Computed values

When the reaction C5H9O2* → C5H9O* + O* at a full inhibitor layer of pivalic acid (bound by tBuCOOH → C5H9O2* + ½ H2; 3.8 per nm²) on clean (0001) facet of Ru (supercell area of 1.57 nm²) is calculated with r2SCAN+rVV10, the Bader partial charge on the reacting Ru atom in the transition-state structure is 0.24 e, the Bader partial charge on the reacting C atom in the transition-state structure is 0.85 e and the Bader partial charge on the reacting O atom in the transition-state structure is -0.90 e.